Relaxed structures from a DFT study of Ga on Au's site at the 1/2⟨110⟩ 60° dislocation in Au (Fm-3m)

They can include metastable forms and reference structures, such as a clean host or a free molecule. Learned potentials proposed many of the starting structures, and made any amorphous part.

The defect in the dipole's cell (Au629Ga), relaxed in PBEsol with the first 426 atoms held:
630
Lattice="43.9403 0 -0.7218 1.2405 28.2963 0.7132 0 0 8.6613" pbc="T T T"
Au 30.898 0.944 -0.379
Au 25.762 1.048 -0.359
Au 20.598 1.246 -0.286
Au 27.482 3.318 -0.309
Au 32.586 3.256 -0.284
Au 22.343 3.484 -0.265
Au 37.706 3.279 -0.156
Au 29.203 5.614 -0.243
Au 34.266 5.583 -0.192
Au 24.117 5.735 -0.234
Au 30.933 7.942 -0.177
Au 25.957 8.037 -0.189
Au 40.888 8.031 -0.162
Au 39.33 5.637 -0.109
Au 35.922 7.942 -0.146
Au 32.637 10.303 -0.128
Au 27.719 10.375 -0.126
Au 29.42 12.727 -0.066
Au 42.842 3.41 -0.025
Au 24.541 12.894 -0.036
Au 31.095 15.093 -0.016
Au 26.217 15.231 0.034
Au 21.354 15.452 0.074
Au 27.898 17.572 0.098
Au 23.052 17.79 0.144
Au 29.639 19.94 0.145
Au 24.841 20.127 0.2
Au 19.93 20.302 0.224
Au 26.924 22.434 0.218
Au 28.719 24.678 0.228
Au 21.758 22.606 0.272
Au 23.527 24.86 0.304
Au 30.442 26.945 0.264
Au 25.272 27.098 0.326
Au 1.867 8.208 0.388
Au 20.11 27.293 0.397
Au 0.494 5.775 0.713
Au 4.097 3.591 0.917
Au 28.332 0.979 1.065
Au 23.183 1.144 1.118
Au 7.662 1.351 1.085
Au 30.035 3.273 1.136
Au 18.012 1.334 1.193
Au 12.848 1.4 1.218
Au 35.143 3.259 1.212
Au 24.919 3.391 1.15
Au 19.751 3.582 1.217
Au 31.735 5.588 1.218
Au 26.666 5.664 1.198
Au 21.545 5.822 1.233
Au 5.761 5.899 1.224
Au 43.357 8.107 1.224
Au 9.334 3.659 1.262
Au 14.542 3.7 1.284
Au 36.798 5.597 1.295
Au 16.305 5.97 1.303
Au 33.429 7.931 1.283
Au 28.44 7.978 1.257
Au 38.409 7.977 1.301
Au 23.492 8.119 1.263
Au 18.646 8.322 1.307
Au 30.175 10.324 1.317
Au 35.1 10.313 1.308
Au 25.274 10.454 1.323
Au 40.27 3.332 1.357
Au 41.872 5.698 1.374
Au 11.007 5.981 1.366
Au 9.122 8.33 1.445
Au 13.89 8.419 1.369
Au 20.42 10.669 1.357
Au 15.572 10.831 1.417
Au 31.869 12.694 1.362
Au 26.977 12.796 1.392
Au 22.11 13.006 1.426
Au 10.721 10.801 1.496
Au 12.356 13.234 1.533
Au 17.24 13.196 1.471
Au 28.654 15.142 1.455
Au 23.786 15.341 1.499
Au 18.917 15.545 1.533
Au 5.866 10.718 1.619
Au 7.485 13.149 1.627
Au 9.132 15.587 1.625
Au 14.023 15.634 1.564
Au 25.477 17.678 1.568
Au 20.619 17.889 1.6
Au 10.79 18.008 1.618
Au 15.715 18.008 1.606
Au 27.253 20.022 1.619
Au 12.456 20.394 1.639
Au 29.556 22.365 1.624
Au 9.081 22.722 1.625
Au 7.237 27.334 1.633
Au 4.296 8.295 1.67
Au 22.399 20.224 1.661
Au 17.445 20.357 1.665
Au 24.326 22.521 1.693
Au 14.144 22.739 1.703
Au 19.211 22.674 1.725
Au 26.117 24.762 1.71
Au 10.732 25.063 1.705
Au 27.858 27.006 1.732
Au 20.953 24.951 1.775
Au 15.841 25.058 1.786
Au 22.688 27.201 1.808
Au 12.407 27.382 1.825
Au 17.54 27.356 1.858
Au 1.488 3.501 2.22
Au 3.093 5.848 2.314
Au 5.052 1.319 2.366
Au 30.898 0.944 2.508
Au 25.762 1.048 2.528
Au 20.598 1.246 2.601
Au 10.262 1.38 2.627
Au 27.482 3.318 2.578
Au 32.586 3.256 2.603
Au 22.343 3.484 2.622
Au 6.723 3.623 2.591
Au 29.203 5.614 2.644
Au 15.429 1.388 2.66
Au 37.706 3.279 2.731
Au 11.938 3.695 2.737
Au 17.148 3.66 2.698
Au 34.266 5.583 2.695
Au 24.117 5.735 2.653
Au 18.942 5.908 2.709
Au 30.933 7.942 2.711
Au 35.922 7.942 2.741
Au 25.957 8.037 2.698
Au 40.888 8.031 2.725
Au 21.054 8.219 2.725
Au 39.33 5.637 2.779
Au 8.383 5.939 2.796
Au 13.651 5.997 2.784
Au 11.514 8.386 2.846
Au 16.263 8.397 2.781
Au 32.637 10.303 2.759
Au 27.719 10.375 2.761
Au 22.843 10.556 2.78
Au 17.998 10.77 2.828
Au 29.42 12.727 2.821
Au 42.842 3.41 2.863
Au 13.146 10.839 2.897
Au 24.541 12.894 2.851
Au 19.678 13.114 2.891
Au 14.798 13.238 2.943
Au 31.095 15.093 2.871
Au 26.217 15.231 2.922
Au 6.713 8.3 2.967
Au 8.297 10.752 2.992
Au 9.92 13.196 3.019
Au 21.354 15.452 2.961
Au 11.576 15.624 3.033
Au 16.472 15.608 2.99
Au 27.898 17.572 2.985
Au 23.052 17.79 3.031
Au 18.173 17.963 3.049
Au 29.639 19.94 3.032
Au 13.252 18.023 3.052
Au 24.841 20.127 3.087
Au 19.93 20.302 3.111
Au 9.963 20.378 3.069
Au 14.952 20.387 3.098
Au 26.924 22.434 3.105
Au 11.613 22.74 3.112
Au 28.719 24.678 3.115
Au 8.168 25.039 3.072
Au 21.758 22.606 3.159
Au 16.676 22.719 3.165
Au 23.527 24.86 3.191
Au 18.393 25.019 3.232
Au 13.289 25.069 3.204
Au 30.442 26.945 3.151
Au 25.272 27.098 3.213
Au 9.827 27.364 3.191
Au 1.867 8.208 3.275
Au 20.11 27.293 3.284
Au 14.975 27.384 3.3
Au 0.494 5.775 3.6
Au 4.097 3.591 3.804
Au 28.332 0.979 3.952
Au 23.183 1.144 4.005
Au 7.662 1.351 3.972
Au 30.035 3.273 4.023
Au 24.919 3.391 4.037
Au 18.012 1.334 4.08
Au 12.848 1.4 4.105
Au 35.143 3.259 4.099
Au 19.751 3.582 4.104
Au 9.334 3.659 4.149
Au 31.735 5.588 4.105
Au 26.666 5.664 4.085
Au 21.545 5.822 4.12
Au 5.761 5.899 4.111
Au 28.44 7.978 4.144
Au 43.357 8.107 4.111
Au 40.27 3.332 4.244
Au 14.542 3.7 4.171
Au 36.798 5.597 4.182
Au 16.305 5.97 4.191
Au 33.429 7.931 4.17
Au 38.409 7.977 4.188
Au 23.492 8.119 4.15
Au 18.646 8.322 4.194
Au 30.175 10.324 4.204
Au 35.1 10.313 4.195
Au 25.274 10.454 4.21
Au 20.42 10.669 4.245
Au 31.869 12.694 4.249
Au 41.872 5.698 4.261
Au 11.007 5.981 4.253
Au 9.122 8.33 4.332
Au 13.89 8.419 4.257
Au 15.572 10.831 4.304
Au 26.977 12.796 4.279
Au 22.11 13.006 4.313
Au 28.654 15.142 4.342
Au 10.721 10.801 4.383
Au 12.356 13.234 4.42
Au 17.24 13.196 4.358
Au 23.786 15.341 4.386
Au 18.917 15.545 4.42
Au 5.866 10.718 4.506
Au 7.485 13.149 4.514
Au 9.132 15.587 4.512
Au 14.023 15.634 4.451
Au 25.477 17.678 4.455
Au 20.619 17.889 4.487
Au 10.79 18.008 4.505
Au 15.715 18.008 4.493
Au 27.253 20.022 4.506
Au 22.399 20.224 4.548
Au 12.456 20.394 4.526
Au 29.556 22.365 4.511
Au 9.081 22.722 4.512
Au 7.237 27.334 4.52
Au 4.296 8.295 4.557
Au 17.445 20.357 4.552
Au 24.326 22.521 4.58
Au 14.144 22.739 4.59
Au 19.211 22.674 4.612
Au 26.117 24.762 4.597
Au 10.732 25.063 4.592
Au 27.858 27.006 4.62
Au 20.953 24.951 4.662
Au 15.841 25.058 4.673
Au 22.688 27.201 4.695
Au 12.407 27.382 4.712
Au 17.54 27.356 4.746
Au 1.488 3.501 5.107
Au 3.093 5.848 5.201
Au 5.052 1.319 5.253
Au 30.898 0.944 5.395
Au 25.762 1.048 5.415
Au 20.598 1.246 5.488
Au 10.262 1.38 5.514
Au 15.429 1.388 5.547
Au 27.482 3.318 5.465
Au 32.586 3.256 5.49
Au 22.343 3.484 5.51
Au 6.723 3.623 5.478
Au 29.203 5.614 5.531
Au 24.117 5.735 5.54
Au 37.706 3.279 5.618
Au 11.938 3.695 5.624
Au 17.148 3.66 5.586
Au 34.266 5.583 5.582
Au 18.942 5.908 5.596
Au 30.933 7.942 5.598
Au 35.922 7.942 5.628
Au 25.957 8.037 5.586
Au 40.888 8.031 5.612
Au 21.054 8.219 5.612
Au 32.637 10.303 5.647
Au 27.719 10.375 5.648
Au 39.33 5.637 5.666
Au 8.383 5.94 5.683
Au 13.651 5.997 5.671
Au 11.514 8.386 5.733
Au 16.263 8.397 5.668
Au 22.843 10.556 5.667
Au 17.998 10.77 5.715
Au 29.42 12.727 5.709
Au 24.541 12.894 5.738
Au 42.842 3.41 5.75
Au 13.145 10.839 5.784
Au 19.678 13.114 5.778
Au 14.798 13.238 5.83
Au 31.095 15.093 5.758
Au 26.217 15.231 5.809
Au 21.354 15.452 5.848
Au 6.713 8.3 5.855
Au 8.297 10.752 5.879
Au 9.92 13.196 5.906
Au 11.576 15.624 5.92
Au 16.472 15.608 5.877
Au 27.898 17.572 5.872
Au 23.052 17.79 5.918
Au 13.252 18.023 5.939
Au 18.173 17.963 5.936
Au 29.639 19.94 5.92
Au 24.841 20.127 5.974
Au 19.93 20.302 5.998
Au 9.963 20.378 5.956
Au 14.952 20.387 5.985
Au 26.924 22.434 5.992
Au 21.758 22.606 6.046
Au 11.613 22.74 5.999
Au 28.719 24.678 6.002
Au 8.168 25.039 5.959
Au 30.442 26.945 6.038
Au 16.676 22.719 6.052
Au 23.527 24.86 6.078
Au 18.393 25.019 6.119
Au 13.289 25.069 6.091
Au 25.272 27.098 6.1
Au 9.827 27.364 6.078
Au 1.867 8.208 6.162
Au 20.11 27.293 6.171
Au 14.975 27.384 6.187
Au 0.494 5.775 6.487
Au 4.097 3.591 6.692
Au 28.332 0.979 6.839
Au 23.183 1.144 6.893
Au 7.662 1.351 6.859
Au 30.035 3.273 6.91
Au 24.919 3.391 6.925
Au 18.012 1.334 6.968
Au 12.848 1.4 6.992
Au 35.143 3.259 6.987
Au 19.751 3.582 6.991
Au 9.334 3.659 7.037
Au 31.735 5.588 6.992
Au 26.666 5.664 6.973
Au 21.545 5.822 7.007
Au 5.761 5.899 6.998
Au 28.44 7.978 7.031
Au 23.492 8.119 7.038
Au 43.357 8.107 6.999
Au 40.27 3.332 7.131
Au 14.542 3.7 7.058
Au 36.798 5.597 7.069
Au 41.872 5.698 7.149
Au 11.007 5.981 7.14
Au 16.305 5.97 7.078
Au 33.429 7.931 7.057
Au 38.409 7.977 7.075
Au 18.646 8.322 7.081
Au 13.89 8.419 7.144
Au 30.175 10.324 7.091
Au 35.1 10.313 7.083
Au 25.274 10.454 7.098
Au 20.42 10.669 7.131
Au 31.869 12.694 7.136
Au 9.122 8.33 7.219
Au 15.572 10.831 7.191
Au 26.977 12.796 7.167
Au 22.11 13.006 7.2
Au 17.24 13.196 7.245
Au 28.654 15.142 7.23
Au 10.721 10.801 7.27
Au 12.356 13.234 7.307
Au 23.786 15.341 7.274
Au 18.917 15.545 7.307
Au 14.023 15.634 7.338
Au 25.477 17.678 7.343
Au 4.296 8.295 7.444
Au 5.866 10.718 7.393
Au 7.485 13.149 7.402
Au 9.132 15.587 7.399
Au 20.619 17.889 7.374
Au 10.79 18.008 7.392
Au 15.715 18.008 7.38
Au 27.253 20.022 7.394
Au 22.399 20.224 7.435
Au 12.456 20.394 7.413
Au 17.445 20.357 7.439
Au 29.556 22.365 7.399
Au 9.081 22.722 7.399
Au 7.237 27.334 7.407
Au 24.326 22.521 7.468
Au 14.144 22.739 7.477
Au 19.211 22.674 7.499
Au 26.117 24.762 7.485
Au 20.953 24.951 7.549
Au 10.732 25.063 7.479
Au 27.858 27.006 7.507
Au 15.841 25.058 7.56
Au 22.688 27.201 7.582
Au 12.407 27.382 7.599
Au 17.54 27.356 7.633
Au 1.488 3.502 7.994
Au 5.052 1.319 8.14
Au 3.093 5.848 8.088
Au 10.262 1.38 8.401
Au 15.429 1.388 8.434
Au 6.723 3.623 8.365
Au 11.938 3.695 8.511
Au 17.148 3.66 8.472
Au 18.942 5.908 8.483
Au 21.054 8.219 8.499
Au 8.383 5.939 8.569
Au 13.651 5.997 8.558
Au 11.514 8.386 8.62
Au 16.263 8.397 8.555
Au 22.843 10.556 8.554
Au 17.998 10.77 8.602
Au 6.713 8.3 8.741
Au 13.146 10.839 8.671
Au 19.678 13.114 8.665
Au 14.798 13.238 8.717
Au 8.297 10.752 8.766
Au 9.92 13.196 8.793
Au 11.576 15.624 8.807
Au 16.472 15.608 8.764
Au 13.252 18.023 8.826
Au 18.173 17.963 8.823
Au 9.963 20.378 8.843
Au 8.168 25.039 8.846
Au 14.952 20.387 8.872
Au 11.613 22.74 8.886
Au 16.676 22.719 8.939
Au 18.393 25.019 9.006
Au 13.289 25.069 8.977
Au 9.827 27.364 8.965
Au 14.975 27.384 9.074
Au 36.048 0.955 -0.273
Au 42.463 10.468 -0.266
Au 44.093 12.927 -0.324
Au 37.559 10.347 -0.158
Au 39.205 12.781 -0.189
Au 40.849 15.221 -0.205
Au 42.464 17.668 -0.221
Au 41.219 1.045 -0.059
Au 34.318 12.698 -0.106
Au 35.975 15.121 -0.09
Au 37.599 17.57 -0.058
Au 32.748 17.485 0.032
Au 39.245 20.042 0.02
Au 34.394 19.932 0.083
Au 32.206 22.333 0.145
Au 37.471 22.378 0.117
Au 33.931 24.63 0.186
Au 3.418 10.668 0.267
Au 39.15 24.685 0.324
Au 35.61 26.942 0.29
Au 40.825 26.984 0.574
Au 42.761 22.369 0.67
Au 44.367 24.782 0.722
Au 2.454 1.238 0.805
Au 33.467 0.942 1.093
Au 40.012 10.399 1.244
Au 41.648 12.841 1.192
Au 43.291 15.3 1.164
Au 38.639 0.978 1.293
Au 36.762 12.728 1.303
Au 38.409 15.167 1.301
Au 40.029 17.62 1.31
Ga 41.562 20.017 1.283
Au 43.8 1.137 1.45
Au 33.537 15.088 1.394
Au 35.172 17.514 1.434
Au 30.322 17.504 1.511
Au 36.781 19.984 1.49
Au 2.056 27.164 1.474
Au 32.015 19.908 1.559
Au 7.474 20.338 1.621
Au 34.849 22.341 1.562
Au 4.013 22.617 1.551
Au 31.326 24.632 1.642
Au 5.605 24.984 1.563
Au 4.243 15.479 1.73
Au 5.877 17.918 1.676
Au 2.527 20.207 1.692
Au 40.106 22.376 1.667
Au 36.535 24.66 1.651
Au 33.024 26.926 1.703
Au 0.97 10.567 1.81
Au 2.598 13.028 1.761
Au 0.981 17.75 1.831
Au 38.21 26.965 1.83
Au 41.773 24.686 2.03
Au 43.407 27.06 2.125
Au 43.922 20.135 2.468
Au 36.048 0.957 2.613
Au 42.463 10.47 2.621
Au 44.092 12.932 2.561
Au 37.56 10.347 2.729
Au 39.206 12.782 2.698
Au 40.85 15.229 2.677
Au 42.457 17.69 2.65
Au 41.219 1.045 2.827
Au 34.318 12.697 2.782
Au 35.975 15.119 2.797
Au 37.594 17.561 2.826
Au 32.748 17.485 2.919
Au 39.178 20.012 2.875
Au 3.033 24.902 2.947
Au 34.389 19.931 2.972
Au 32.207 22.332 3.032
Au 37.478 22.377 3.003
Au 1.457 22.532 2.955
Au 6.55 22.678 3.029
Au 4.652 27.265 2.985
Au 5.044 13.101 3.131
Au 6.689 15.538 3.113
Au 8.331 17.971 3.082
Au 4.992 20.283 3.082
Au 33.931 24.629 3.073
Au 3.418 10.668 3.154
Au 1.797 15.393 3.249
Au 3.425 17.85 3.184
Au 39.143 24.692 3.201
Au 35.61 26.942 3.176
Au 40.823 26.983 3.457
Au 42.81 22.485 3.573
Au 44.399 24.818 3.605
Au 2.457 1.241 3.692
Au 33.468 0.942 3.98
Au 43.292 15.301 4.047
Au 40.013 10.4 4.13
Au 41.649 12.845 4.077
Au 38.641 0.977 4.18
Au 36.762 12.729 4.191
Au 38.41 15.166 4.189
Au 40.021 17.596 4.206
Au 41.584 20.03 4.154
Au 43.805 1.141 4.338
Au 33.537 15.088 4.282
Au 35.172 17.516 4.322
Au 30.323 17.504 4.398
Au 32.016 19.908 4.448
Au 36.769 19.988 4.387
Au 34.854 22.34 4.448
Au 4.012 22.612 4.439
Au 5.606 24.983 4.449
Au 2.07 27.176 4.359
Au 7.476 20.339 4.507
Au 31.326 24.631 4.529
Au 36.534 24.661 4.538
Au 2.598 13.029 4.648
Au 4.243 15.478 4.617
Au 5.877 17.917 4.564
Au 2.488 20.211 4.556
Au 40.103 22.426 4.553
Au 33.024 26.926 4.59
Au 0.971 10.566 4.695
Au 0.967 17.766 4.708
Au 38.208 26.971 4.717
Au 41.778 24.721 4.931
Au 43.416 27.072 5.014
Au 44.093 12.925 5.446
Au 44.015 20.111 5.41
Au 36.049 0.956 5.502
Au 42.463 10.47 5.507
Au 42.472 17.651 5.55
Au 37.559 10.346 5.617
Au 39.205 12.779 5.586
Au 40.85 15.216 5.569
Au 41.22 1.046 5.715
Au 34.318 12.697 5.669
Au 35.975 15.122 5.684
Au 37.593 17.569 5.715
Au 32.75 17.486 5.807
Au 39.182 20.033 5.757
Au 1.461 22.541 5.841
Au 3.04 24.906 5.836
Au 34.392 19.933 5.868
Au 32.21 22.332 5.919
Au 37.475 22.381 5.894
Au 6.549 22.678 5.917
Au 4.655 27.267 5.872
Au 3.418 10.667 6.041
Au 5.044 13.102 6.019
Au 6.689 15.538 6.001
Au 8.332 17.971 5.969
Au 4.99 20.283 5.957
Au 33.931 24.63 5.959
Au 1.796 15.395 6.131
Au 3.419 17.851 6.064
Au 39.139 24.703 6.089
Au 35.611 26.942 6.063
Au 42.809 22.463 6.437
Au 40.826 26.988 6.352
Au 44.395 24.813 6.495
Au 2.457 1.241 6.58
Au 33.467 0.942 6.867
Au 43.294 15.285 6.936
Au 40.013 10.398 7.018
Au 41.649 12.839 6.967
Au 38.64 0.979 7.068
Au 36.762 12.731 7.077
Au 38.409 15.171 7.076
Au 40.022 17.602 7.083
Au 41.591 20.028 7.073
Au 43.804 1.138 7.226
Au 33.537 15.089 7.169
Au 35.175 17.518 7.211
Au 2.069 27.174 7.248
Au 30.322 17.503 7.285
Au 32.014 19.908 7.335
Au 36.802 19.987 7.28
Au 34.851 22.342 7.336
Au 4.012 22.618 7.328
Au 5.605 24.985 7.338
Au 5.875 17.919 7.447
Au 7.474 20.339 7.394
Au 40.099 22.436 7.43
Au 31.326 24.632 7.416
Au 36.533 24.663 7.427
Au 2.597 13.028 7.533
Au 4.242 15.48 7.503
Au 2.538 20.208 7.452
Au 33.024 26.927 7.477
Au 0.97 10.566 7.585
Au 0.979 17.743 7.601
Au 38.212 26.965 7.608
Au 41.793 24.701 7.822
Au 43.416 27.067 7.904
Au 44.039 20.091 8.282
Au 1.448 22.534 8.73
Au 3.027 24.902 8.726
Au 6.551 22.679 8.804
Au 4.649 27.264 8.761
Au 5.043 13.102 8.905
Au 6.688 15.539 8.887
Au 8.33 17.971 8.855
Au 4.997 20.284 8.853
Au 1.798 15.388 9.022
Au 3.426 17.848 8.956
